According to r2SCAN, Ba2Ag6ZnSn [R-3m] has an ε1 at 633 nm of -6.0 and a dielectric loss factor ε″ at 633 nm wavelength of 13.
According to r2SCAN, Mg3RhPd2 [P4/mmm] has an ε1 at 633 nm of -11 and a dielectric loss factor ε″ at 633 nm wavelength of 13.
At the r2SCAN level, Nb3Ir4Zn [P4/mmm] shows an ε1 at 633 nm of 11 and a dielectric loss factor ε″ at 633 nm wavelength of 26.
At the r2SCAN level, Nb2RhTi2 [I4/mmm, No. 139] shows an ε1 at 633 nm of -9.7 and a dielectric loss factor ε″ at 633 nm wavelength of 26.
According to r2SCAN, InRhSc4Zn2 [R-3m, No. 166] has an ε1 at 633 nm of 1.4 and a dielectric loss factor ε″ at 633 nm wavelength of 14.
According to r2SCAN, InPdPtSr [R3m, No. 160] has an ε1 at 633 nm of -5.8 and a dielectric loss factor ε″ at 633 nm wavelength of 7.7.
At the r2SCAN level, Y4RhPd3 [Pmm2] shows an ε1 at 633 nm of -1.3 and a dielectric loss factor ε″ at 633 nm wavelength of 17.
According to r2SCAN, Sr2Ga7Al [P-4m2] has an ε1 at 633 nm of 5.6 and a dielectric loss factor ε″ at 633 nm wavelength of 31.
According to r2SCAN, CdInLi6 [Amm2, No. 38] has an ε1 at 633 nm of -10 and a dielectric loss factor ε″ at 633 nm wavelength of 13.
At the r2SCAN level, Ga5Ir4Ru [P4/mmm, No. 123] shows an ε1 at 633 nm of 1.6 and a dielectric loss factor ε″ at 633 nm wavelength of 16.
According to r2SCAN, Sr2NiCuSn4 [Amm2] has an ε1 at 633 nm of 2.2 and a dielectric loss factor ε″ at 633 nm wavelength of 13.
At the r2SCAN level, TiVZn2 [P4/mmm, No. 123] shows an ε1 at 633 nm of 1.9 and a dielectric loss factor ε″ at 633 nm wavelength of 21.
According to r2SCAN, Sc4NCl5 [C2/m] has an ε1 at 633 nm of 4.8 and a dielectric loss factor ε″ at 633 nm wavelength of 8.3.
At the r2SCAN level, CaYPt4Si4 [P4mm] shows an ε1 at 633 nm of -6.2 and a dielectric loss factor ε″ at 633 nm wavelength of 11.
According to r2SCAN, CuZn4Al [Fmmm] has an ε1 at 633 nm of -23 and a dielectric loss factor ε″ at 633 nm wavelength of 37.
At the r2SCAN level, YMg2Zn9 [R-3m] shows an ε1 at 633 nm of -6.7 and a dielectric loss factor ε″ at 633 nm wavelength of 33.
At the r2SCAN level, Al3TiZr2 [P63/mmc, No. 194] shows an ε1 at 633 nm of 0.76 and a dielectric loss factor ε″ at 633 nm wavelength of 19.
According to r2SCAN, Ca2Pd4Ga3 [Cmce] has an ε1 at 633 nm of -8.8 and a dielectric loss factor ε″ at 633 nm wavelength of 14.
At the r2SCAN+rVV10 level, CaSb3 [C2/m] shows an ε1 at 633 nm of 16 and a dielectric loss factor ε″ at 633 nm wavelength of 26.
At the r2SCAN level, Al5Cu4Sr2 [Fmmm, No. 69] shows an ε1 at 633 nm of -6.5 and a dielectric loss factor ε″ at 633 nm wavelength of 20.
According to r2SCAN, BaAl2 [Fd-3m] has an ε1 at 633 nm of -8.0 and a dielectric loss factor ε″ at 633 nm wavelength of 17.
At the r2SCAN level, Cr4V3W2 [P-3m1, No. 164] shows an ε1 at 633 nm of 2.3 and a dielectric loss factor ε″ at 633 nm wavelength of 29.
At the r2SCAN level, AgPSe [Pnma, No. 62] shows an ε1 at 633 nm of 12 and a dielectric loss factor ε″ at 633 nm wavelength of 5.0.
At the r2SCAN level, Ni4Pd2Pt [Cmmm] shows an ε1 at 633 nm of -16 and a dielectric loss factor ε″ at 633 nm wavelength of 18.